Simulation summary

The (011) surface of BiSbCl8 [P21/c] was studied in r²SCAN+rVV10, where its ionization potential equals 8.17 eV.
Mo3Fe [No. 223] was studied in DFT-r2SCAN, where its bulk modulus equals 242 GPa.
Within r²SCAN+U, NiFe2O4 (diiron nickel tetraoxide) [No. 51] is found to have a shear modulus of 74 GPa and a Young's modulus of 195 GPa. In the lab, NiFe2O4 (Fd-3m) shows a Young's modulus of 180 GPa. In the lab, NiFe2O4 (trevorite, Fd-3m) shows a shear modulus of 71.3 GPa (ultrasonic).
Lu3CuO5 [No. 11] was studied in DFT-r2SCAN, where its volume equals 14.3 Å³/atom.
TiSi2N4 [No. 186] was studied in DFT-r2SCAN, where its density equals 3.59 g/cm³, its energy above competing phases equals 102 meV/atom and its cohesive energy equals 6.06 eV/atom.
GdCuO2 [No. 166] was studied in DFT-r2SCAN (remark: not an altermagnet), where its spin polarisation of a current along its best direction equals 0.00 %, its largest altermagnetic splitting equals 0.00 eV and its mean altermagnetic splitting equals 0.000 eV.
Within DFT-r2SCAN, Ti2Zn3Si [C2/m] is found to have a volume of 15.1 Å³/atom.
NaFeO2 (sodium ferrite) [No. 159] was studied in DFT-r2SCAN, where its computed least direct gap equals 2.32 eV.
Within r²SCAN+U, Cu3BeO4 [No. 131] is found to have a volume of 9.7 Å³/atom.
Within DFT-r2SCAN, Ba4MnFeWSbO12 [No. 105] is found to have a formation energy of -2.52 eV/atom.
Within r²SCAN+rVV10, SeO2 (selenious anhydride) [No. 40] is found to have a magnetic moment of 0.00 μB/atom.
Within DFT-r2SCAN, CaTcN2 [No. 122] is found to have a magnetic moment of 0.00 μB/atom.